DFT results

[PBE+D3(BJ)] SnPtS4 (C2/m), at 3 GPa: D(E) averaged from about 0.4 eV below to about 0.4 eV above EF = 0.282 states/eV per atom
[DFT-LDA] monoclinic ordered SnS1.25Se0.5Te0.25 (Cm): D(E) averaged from about 0.4 eV below to about 0.4 eV above EF = 0.160 states/eV per atom
[DFT (PBEsol)] trigonal ordered CrW0.5Mo0.5N2 (P3m1): D(E) averaged from about 0.4 eV below to about 0.4 eV above EF = 0.585 states/eV per atom
[DFT (PBEsol)] orthorhombic ordered Ta0.125Nb0.875P (Fmm2): D(E) averaged from about 0.4 eV below to about 0.4 eV above EF = 0.281 states/eV per atom
[DFT (PBE)] monoclinic Ti2Nb3MoN6 (Cm): D(E) averaged from about 0.4 eV below to about 0.4 eV above EF = 0.433 states/eV per atom
[WC] orthorhombic CoWP (Pnma), +2.4% [010]/[001] shear strain: D(E) averaged from about 0.4 eV below to about 0.4 eV above EF = 0.627 states/eV per atom, elastic strain energy = 2.650 meV per atom, shear stress = 2.919 GPa
[GFN1-xTB (tight binding)] hexagonal W2MoReS8 (P-6m2), biaxial ε∥ = -2%, (0001) plane: D(E) averaged from about 0.4 eV below to about 0.4 eV above EF = 0.304 states/eV per atom
[r2SCAN meta-GGA] monoclinic ordered TiNiGe0.5Si0.5 (P2_1/m), biaxial ε∥ = -0.5%, (010) plane (remark: doubtful: the average over energy may be far from the value at the Fermi level itself, and can even change the other way): D(E) averaged from about 0.4 eV below to about 0.4 eV above EF = 0.487 states/eV per atom
[DFT (PBEsol)] rhombohedral GaB6P7 (R3m) (remark: doubtful): D(E) averaged from about 0.4 eV below to about 0.4 eV above EF = 0.080 states/eV per atom
[rev-vdW-DF2] monoclinic ordered W0.5Mo0.5Se0.75Te1.25 (Pm), uniaxial [010] strain of +1.5%, laterally clamped: D(E) averaged from about 0.4 eV below to about 0.4 eV above EF = 0.318 states/eV per atom, elastic strain energy = 2.286 meV per atom, applied uniaxial stress (σ > 0 for tension) = 1.744 GPa
[PW91] delta-hafnium nitride: D(E) averaged from about 0.4 eV below to about 0.4 eV above EF = 0.301 states/eV per atom
[DFT (PBE)] HfTi4Nb2N7 (R3m): D(E) averaged from about 0.4 eV below to about 0.4 eV above EF = 0.414 states/eV per atom
[DFT (PBE)] monoclinic W2CO (Cc), at a pressure of 2 GPa: D(E) averaged from about 0.4 eV below to about 0.4 eV above EF = 0.416 states/eV per atom
[revPBE] tetragonal HfNbO4 (I4_1/amd) (remark: doubtful: the average over energy may be far from the value at the Fermi level itself, and can even change the other way): D(E) averaged from about 0.4 eV below to about 0.4 eV above EF = 0.625 states/eV per atom
[LAK] tetragonal WBiO4 (I4_1/a): D(E) averaged from about 0.4 eV below to about 0.4 eV above EF = 0.421 states/eV per atom
[TPSS] orthorhombic GaAlNAs (Pmc2_1): D(E) averaged from about 0.4 eV below to about 0.4 eV above EF = 0.065 states/eV per atom
[r2SCAN meta-GGA] monoclinic Zr3Nb2O10 (C2/m) (remark: doubtful): D(E) averaged from about 0.4 eV below to about 0.4 eV above EF = 0.491 states/eV per atom
[DFT (PBEsol)] TaNbC2 (P3m1): D(E) averaged from about 0.4 eV below to about 0.4 eV above EF = 0.336 states/eV per atom
[DFT-LDA] hexagonal NbW2MoTe8 (P-6m2): D(E) averaged from about 0.4 eV below to about 0.4 eV above EF = 0.279 states/eV per atom
[LAK] MoB2 (P63/mmc): D(E) averaged from about 0.4 eV below to about 0.4 eV above EF = 0.269 states/eV per atom
[rev-vdW-DF2] Sn4S6SeTe (P3m1): D(E) averaged from about 0.4 eV below to about 0.4 eV above EF = 0.380 states/eV per atom
[WC] Re4S5Se3 (P3m1): D(E) averaged from about 0.4 eV below to about 0.4 eV above EF = 0.745 states/eV per atom
[PBE+D3] RbC8 (Fddd), -2.25% uniaxial strain along [010], other dimensions held (remark: doubtful): D(E) averaged from about 0.4 eV below to about 0.4 eV above EF = 0.181 states/eV per atom
[TPSS] ReAl6 (Cmcm): D(E) averaged from about 0.4 eV below to about 0.4 eV above EF = 0.247 states/eV per atom
[DFT-LDA] hexagonal B3V3N8 (P-6): D(E) averaged from about 0.4 eV below to about 0.4 eV above EF = 0.148 states/eV per atom
[r2SCAN meta-GGA] tetragonal Ru4Pt2NiAl7 (P4mm), at a pressure of 4 GPa: D(E) averaged from about 0.4 eV below to about 0.4 eV above EF = 0.408 states/eV per atom
[DFT (PBEsol)] Mo4GaSe8 (F-43m), -2.4% biaxial strain in the (110) plane (remark: doubtful): D(E) averaged from about 0.4 eV below to about 0.4 eV above EF = 0.342 states/eV per atom, electron spin polarization in an energy window around EF = -17.45 %
[LDA (VWN)] 1T'-molybdenum ditelluride: D(E) averaged from about 0.4 eV below to about 0.4 eV above EF = 0.373 states/eV per atom
[AM05] orthorhombic ordered Mn2In0.5Al0.5B2 (Cmmm), antiferromagnetic order between adjacent (100) planes: D(E) averaged from about 0.4 eV below to about 0.4 eV above EF = 0.712 states/eV per atom, maximum site-projected spin moment = 0.001 μ_B
[optB88-vdW] monoclinic ordered PdTe0.5Se1.5 (Pc), biaxial ε∥ = -4.5%, (001) plane: D(E) averaged from about 0.4 eV below to about 0.4 eV above EF = 0.390 states/eV per atom
[DFT (PBE)] Fe13Co3 (P4/mmm), +3% biaxial strain in the (001) plane, other dimensions held: D(E) averaged from about 0.4 eV below to about 0.4 eV above EF = 0.664 states/eV per atom, electron spin polarization in an energy window around EF = -24.75 %, maximum site-projected spin moment = 2.684 μ_B, elastic strain energy = 24.44 meV per atom, average in-plane stress (σxx + σyy)/2 (tensile > 0) = 10.53 GPa
[rev-vdW-DF2] orthorhombic WTiMo2Te8 (Pmm2), uniaxial [100] strain of +1.5%, laterally clamped: D(E) averaged from about 0.4 eV below to about 0.4 eV above EF = 0.439 states/eV per atom, elastic strain energy = 1.843 meV per atom, applied uniaxial stress (σ > 0 for tension) = 1.633 GPa